HSE06 run on Ag5Cu (Amm2) finished: V/N = 16.9 Å³/atom
SevenNet-0 (machine-learned potential) run on monoclinic SrAg2Te2 (C2/c) finished: V/N = 31.8 Å³/atom
r²SCAN run on tetragonal ordered Zr0.5Ti0.5Pd (P4/mmm) finished: V/N = 17.0 Å³/atom
MACE-MPA-0 (machine-learned potential) run on Nb2PtAl3 (R-3m) finished: V/N = 15.7 Å³/atom